monolayer PtSe2 on a polar monolayer of α-In2Se3-type In2Te3, 2×2 on √3×√3 cells, rotated by 30°, the polar layer strained to fit, as the polar layer's dipole switches from away from PtSe2 to toward it by HSE06 on r2SCAN+rVV10 geometries (remark: not checked against measurements) => CBO change (PtSe₂ minus polar layer) -1.057 eV, shift in mean atomic-site electrostatic potential of PtSe₂ with respect to that of the polar layer 1.001 V